Calculated properties

Calculations on Al2BiAs (space group I-42d) with r2SCAN+rVV10 yield a density ρ of 5.23 g/cm^3, an E$_{hull}$ (compound itself excluded from the hull) of 44 meV per atom and an atomization energy per atom of 3.53 eV atom⁻¹. With r²SCAN, we obtain for Ni4Pt5 (space group C2/m) a density ρ of 16.61 g/cm^3, an E$_{hull}$ (compound itself excluded from the hull) of 39 meV per atom, an atomization energy per atom of 5.31 eV atom⁻¹ and a density of states at the Fermi level of 1.07 per eV per atom.